At the DFT-PBE level, orthorhombic FeCoPtNi in No. 47 (biaxially strained by -0.75% in the (001) plane) shows a mean density of states in a window of roughly ±0.2 eV centred on E_F of 0.716 states/eV per atom, a mean Fermi velocity ⟨v_F⟩ of 3.452 10⁵ m/s, a spin polarisation near the Fermi level of -54.07 %, a highest spin moment of any atom of 2.950 Bohr magnetons, an energy relative to the unstrained structure of 1.604 meV per atom and an avg. in-plane stress (+ = tension) of -2.336 GPa.

According to DFT-PBEsol, monoclinic Ti₃PdSi₄ in No. 6 (biaxially strained by +1% in the (001) plane) has a mean density of states in a window of roughly ±0.2 eV centred on E_F of 0.685 states/eV per atom, an energy relative to the unstrained structure of 1.559 meV per atom and an avg. in-plane stress (+ = tension) of 1.859 GPa.

At the DFT-PBE level, trigonal Mo₃CrN₄ in No. 164 (+1.6% [11̄00] uniaxial strain, lateral dimensions fixed) shows a mean density of states in a window of roughly ±0.2 eV centred on E_F of 0.586 states/eV per atom.

At the DFT (LDA) level, monoclinic Ta₂W₂CN₃ in No. 8 (lattice fixed to that of Ta₂Nb₂CN₃) shows a mean density of states in a window of roughly ±0.2 eV centred on E_F of 0.448 states/eV per atom.

At the DFT-r2SCAN level, hexagonal ordered PdSe₀.₅Te₀.₅ in No. 187 (biaxially strained by +2% in the (0001) plane, cell otherwise fixed) shows a mean density of states in a window of roughly ±0.2 eV centred on E_F of 0.558 states/eV per atom.

According to RPBE, tetragonal Mn₂Co₃Pt₃ in No. 115 has a mean density of states in a window of roughly ±0.2 eV centred on E_F of 1.288 states/eV per atom, a spin polarisation near the Fermi level of -18.91 % and a highest spin moment of any atom of 3.425 Bohr magnetons.

At the DFT-PBE level, orthorhombic VTaO₄ in No. 65 shows a mean density of states in a window of roughly ±0.2 eV centred on E_F of 0.517 states/eV per atom, a spin polarisation near the Fermi level of 94.64 % and a highest spin moment of any atom of 1.755 Bohr magnetons.

At the DFT-PBE level, hexagonal ordered Hf₀.₅Zr₀.₅N in No. 187 (lattice fixed to that of HfNbN₂) shows a mean density of states in a window of roughly ±0.2 eV centred on E_F of 0.298 states/eV per atom and a mean Fermi velocity ⟨v_F⟩ of 5.035 10⁵ m/s.

At the DFT-PBEsol level, La2RuAlO6 in Fm-3m shows a mean density of states in a window of roughly ±0.2 eV centred on E_F of 0.403 states/eV per atom and a spin polarisation near the Fermi level of -26.17 %.

According to WC, CeMg2Si2-type BaPd₂As₂ has a mean density of states in a window of roughly ±0.2 eV centred on E_F of 0.426 states/eV per atom.

According to DFT-PBE, NbW2Mo2 in Fmmm has a mean density of states in a window of roughly ±0.2 eV centred on E_F of 0.488 states/eV per atom.

At the DFT (LDA) level, hexagonal Pt₂Ga in No. 189 shows a mean density of states in a window of roughly ±0.2 eV centred on E_F of 0.479 states/eV per atom.